{"formula": "TaReS2Te2", "sg": "No. 156", "xc": "PBE+D3(BJ)", "density of states within about 0.2 eV of the Fermi level [states/eV per atom]": 0.877}
{"formula": "NbCo2Pt", "sg": "No. 123", "xc": "WC", "density of states within about 0.2 eV of the Fermi level [states/eV per atom]": 0.538, "mean Fermi velocity [10⁵ m/s]": 3.045, "spin polarisation near the Fermi level [%]": -33.41, "largest spin moment on one atom [μB]": 0.459}